Simulation summary

formula  symmetry  system  theory  remark  result
ZB Al0.75Sc0.25N:Ca (Ca on 18.8% of cation sites, compensating V_N on 6.25% of N sites)  -  stress-free, one quasi-random Al27Sc12Ca9N45 cell  r²SCAN  the same calculation in HSE06 missed its lab check  calculated band-gap energy (counting any defect levels) 1.4 eV
low-density non-crystalline InGaZnO4 (mass density 4.75 g/cm³)  -  O atom (bonded to 2 Ga and 1 Zn; 2.78 Å from the defect) at an O vacancy holding one H (charge +1; as H on metal; the missing O was bonded to 1 In, 2 Ga and 1 Zn; nearest metals Ga at 1.9 Å, Ga at 2.2 Å, In at 2.3 Å, Zn at 2.5 Å and Ga at 3.0 Å)  r²SCAN  such values missed their lab check; a learned potential made the glass  ¹⁷O quadrupolar coupling constant C_Q 5.74 MHz; EFG asymmetry parameter η 0.44
the reaction CHCCCH2CHC* + O* → CHCCCHCHC* + OH* on Rh(211)  -  -  RPBE//rev-vdW-DF2  not checked against measurements  reaction energy relative to isolated adsorbed species, without coadsorbate interactions -0.12 eV
gas-phase dissociative electron attachment e⁻ + SnH2(OMe2) → SnH(OMe2) + H⁻  -  -  B2GP-PLYP-D3(BJ)//ωB97X-D3(BJ)  not checked against measurements  thermodynamic energy threshold E_thr at 0 K 2.15 eV
a Si dangling bond (backed by one Ge, one O and one Si) with added F near the interface of HfO2/SiO2 on Si0.5Ge0.5(001) strained to Si  -  0.4 Å into the Si0.5Ge0.5 from interface 4, the lower (001) face of Si0.5Ge0.5 against SiO2  HSE  one site in one model; the site was built around H, so may be tight; a lower structure may be missing; not checked against measurements  binding energy Eb referenced to an isolated F atom, positive for a bound state, with the defect charge unchanged at 0 6.23 eV; fluorine binding energy referenced to the free atom (Fermi energy at the Si0.5Ge0.5 valence-band maximum, positive if favourable) 6.23 eV; binding energy with respect to free atomic fluorine for a mid-gap Fermi level in Si0.5Ge0.5 (positive means favourable) 6.23 eV; binding energy relative to an isolated F atom with the Fermi level at the conduction band minimum of Si0.5Ge0.5 (positive = bound) 6.00 eV
amorphous TiO2 with 4.1×10¹⁴ OH/cm²  -  aniline adsorbed, 1.46 nm² cell  r²SCAN+rVV10  one patch of a glass that a learned potential made  adsorption-induced dipole moment per cell, positive if its positive end points away from the surface 0.27 e Å; zero-point energy correction to the adsorption energy 0.08 eV; harmonic ΔS of adsorption at 250 °C and 1 bar -187 J/(mol K)
rutile tin(IV) oxide  #136  Va_Sn center, charge -1, spin 1/2, about C1 symmetry, nucleus: O with 1 O at 1.31 Å and 1 Sn at 2.39 Å, part of the defect and with the most spin  HSE  the state is in doubt  isotropic ¹⁷O HFCC -58.1 MHz; anisotropic ¹⁷O hyperfine coupling constant b (A∥ = a + 2b) -105 MHz; quadrupolar coupling constant χ of oxygen-17 16.5 MHz; EFG asymmetry parameter η 0.74; net spin within the atom's Voronoi cell 0.606 electrons; s contribution to the site's PAW-sphere spin magnetisation 0.011 electrons
Si on Zr's site in a stack of orthorhombic Hf0.5Zr0.5O2 between W(001) electrodes with 6.0 more O per nm²  -  3.5 Å from the electrode's outer plane at interface 1, in the orthorhombic Hf0.5Zr0.5O2, at a site bonded to 7 O, 7.5×10¹³ per cm²  LAK  one site in one model; the defect moves or rebonds away from this site; includes a wider rearrangement of the stack; far spins add noise; not checked against measurements  defect formation energy at the Fermi level of the electrode, relative to Si and hcp Zr 3.99 eV
amorphous In-Ga-Zn oxide (In:Ga:Zn = 1:3:2)  -  O atom (bonded to 1 In and 3 Zn; 2.38 Å from the defect) at interstitial H (charge +1; as a hydroxyl; nearest metals Ga at 2.4 Å, Zn at 2.5 Å, Zn at 2.8 Å, Zn at 2.9 Å and Zn at 2.9 Å)  LAK on r²SCAN geometries  such values missed their lab check; a learned potential made the glass; the sign means little, as η is near 1  ¹⁷O quadrupolar coupling constant C_Q -1.68 MHz
α-cristobalite SiO2(101) with 4.9 single silanols per nm²  -  S atom (bonded to O and Si of the surface) of adsorbed atomic S, coverage 0.61 per nm²  r²SCAN ΔSCF on r²SCAN+rVV10 geometries  not checked against measurements; at best metastable, as a reacted form is lower; a bond of the surface opens  ΔEB(S 2p3/2) relative to S bound to 2 H in H2S(g) -0.67 eV; S 2p3/2 XPS shift due to initial-state effects, relative to S with 2 bonded H neighbors in H2S vapor 1.02 eV; final-state contribution to the S 2p3/2 core-level shift relative to S bonded to 2 H in gas-phase H2S -1.69 eV
the reaction PtF6(g) + 5/2 SiH3N(CH3)2(g) → PtSi(s) + 3/2 SiF4(g) + 5/2 HN(CH3)2(g) + 5/2 H2(g)  -  -  optB88-vdW//rev-vdW-DF2  this method missed its lab check, putting depositions too far uphill  reaction energy (electronic) -16.90 eV; Gibbs free energy change at 200 °C for gaseous reactants and products each at 1 bar -18.32 eV; Gibbs free energy change at 300 °C for gaseous reactants and products each at 1 bar -18.63 eV; Gibbs free energy change at 400 °C for gaseous reactants and products each at 1 bar -18.94 eV
La3HfSb5  #193  r2SCAN structure  LAK + Boltzmann transport with a constant mean free path  not checked against measurements; without dispersion, so weakly bound layers or chains may lie too far apart  transverse orbital magnetoresistance Δρ/ρ at Bλ = 100 T nm (averaged over three axes) 2.0 %; transverse orbital magnetoresistance Δρ/ρ at Bλ = 1000 T nm (averaged over three axes) 34 %; orbital contribution to the longitudinal magnetoresistance at Bλ = 100 T nm, averaged over x, y and z 1.4 %; orbital contribution to the longitudinal magnetoresistance at Bλ = 1000 T nm, averaged over x, y and z 15 %
release of N,N'-dimethylacetamidinate from adsorbed Al(Me-amd)(CH3) as Me-amd*, leaving Al(CH3)*, on Al/Rh-terminated RhAl(110)  -  Me-amd: N,N'-dimethylacetamidinate  optB88-vdW//rev-vdW-DF2  this method puts whole depositions too far uphill  reaction energy relative to isolated adsorbed species, without coadsorbate interactions 0.24 eV
dissociation of adsorbed CH3NH into adsorbed CH2NH and adsorbed H on the Si-terminated (021) surface of C49-TiSi2 (indexed with a < c < b)  -  -  harmonic transition-state theory on RPBE//rev-vdW-DF2  the surface itself rearranges  lg(k_rev/s⁻¹) at 300 °C, site-normalised, unit coverages 5.3
indium monophosphide  -  boron interstitial migration, path: the lowest for long-range travel, charge +1  r²SCAN  a rival form or path lies close; this method missed its lab check  activation volume for migration (positive when the barrier increases with pressure) -9.9 Å³; biaxial strain sensitivity of the activation energy for migration, (001) plane, tension positive, signed minimum over orientations 25 meV/%; strain derivative of the migration barrier for biaxial strain in the (001) plane (tensile positive), maximum over orientations 66 meV/%; minimum strain derivative of the migration barrier over orientations, uniaxial stress along [110] (tensile strain positive) 5 meV/%; upper limit over orientations of the slope of hopping barrier versus tensile strain, uniaxial loading along [110] 51 meV/%
t-HfO2 (001) slab in vacuum (P42/nmc, 6 cation layers)  -  indexed on a 3.6 × 3.6 × 5.2 Å cell, with 2 H2O taken up on each face per 25 Å² cell  r²SCAN+rVV10  not checked against measurements; the film left that phase as it relaxed, and what it became depends on the search  excess stress per surface in the direction of the 5.04 Å cell edge (positive values tensile) -5.52 N/m; excess stress per surface transverse to the 5.04 Å cell edge (positive values tensile) -5.61 N/m; magnitude of the excess shear stress per face along the 5.04 Å cell edge 1.56 N/m
CH3* → CH2* + H* on the Al-terminated RuAl(100) surface  -  -  r²SCAN+rVV10//rev-vdW-DF2  not checked against measurements  reaction energy relative to isolated adsorbed species, without coadsorbate interactions 1.02 eV
a-Si3N4 with 4.3 NH2/nm² and 4.3 NH/nm²  -  reaction N-H* + HfCl4 → N-HfCl3* + HCl at a full inhibitor layer of HCOOH (bound by HCOOH + NH2* → CHO2* + NH3; 4.3 per nm²), 1.16 nm² cell, gas at 10 Pa  transition-state theory on rev-vdW-DF2//r²SCAN+rVV10  not checked against measurements; its edge-sharing tetrahedra may be unusually reactive; one patch of a glass that a learned potential made; the slab has a lower form; with estimated vibrations  Arrhenius activation energy at 250 °C, relative to the adsorbed state 1.72 eV; common logarithm of the forward reaction rate coefficient (per second, from the adsorbed state) at 250 °C -3.5; log10 of the fraction of impinging molecules that react at 250 °C -7.3
Ta(HBr)(NH)Br2* → Ta(NH)Br2* + HBr* on the N-terminated ε-TaN(10-11) surface  -  -  optB88-vdW//rev-vdW-DF2  this method puts whole depositions too far uphill  reaction energy relative to isolated adsorbed species, without coadsorbate interactions -0.60 eV
Mo monomer on Ru(0001) with a quarter of the first-layer atoms replaced by Au  -  -  r²SCAN+rVV10  the slab's magnetism may be an artefact; the added element's arrangement is assumed  nearest-neighbour distance to Ru at the preferred adsorption site 2.33 Å; height above the topmost atom of the clean surface at the most stable adsorption site 1.35 Å; Bader charge at the lowest-energy site 0.59 e; abs(μ_spin) on the adatom (Hirshfeld, lowest site) 0.00 μB
the gas-phase protolysis GeH4 + N2H4 → GeH3NHNH2 + H2  -  -  ωB97X-D3(BJ)  -  length of the newly formed Ge–N bond in the first product 1.84 Å; Ge-N Mayer BO (bond formed, product 1) 1.03; Hirshfeld atomic charge of germanium in product 1 0.33 e; interatomic distance for the second product's new H-H bond 0.76 Å; Mayer bond order between the two newly bonded H atoms of the second product 1.00
4H-SiC(11-20) with all other sites capped by H  -  reaction C2H5* → H* + C2H4(g) (β-hydride elimination; the group's β H atom goes to the Si atom that bore the alkyl) at two bonded surface atoms (Si-C2H5 and C-H), 1.07 nm² cell  transition-state theory on rev-vdW-DF2//r²SCAN+rVV10  not checked against measurements  log10 of the rate coefficient for crossing the barrier, in s⁻¹, at 1100 °C -1.9; log10 of the rate coefficient for crossing the barrier, in s⁻¹, at 1350 °C 0.5; log10 of the rate coefficient for crossing the barrier, in s⁻¹, at 1600 °C 2.3
bare Cu(111)  -  tetrakis(dimethylamido)hafnium adsorbed on a full inhibitor layer of thiophene (bound by thiophene → C4H3S* + ½ H2; 4.7 per nm²), less one molecule per cell,, 1.48 nm² cell  transition-state theory on optB88-vdW//r²SCAN+rVV10  not checked against measurements; with estimated vibrations  Arrhenius activation energy for molecular desorption (250 °C) 0.90 eV; log10 of the molecular desorption rate constant in s⁻¹ at 150 °C 8.3; log10 of the molecular desorption rate constant in s⁻¹ at 250 °C 10.4; log10 of the molecular desorption rate constant in s⁻¹ at 350 °C 11.8
gaseous AuCl3  -  name: gold trichloride  ωB97M-V//ωB97X-D3(BJ)  -  proportion of Cl 3p character in the vertically ionised molecular orbital 87 %; proportion of Au 5d character in the vertically ionised molecular orbital 13 %; rms radius of the orbital vacated by ionization without geometry relaxation 2.3 Å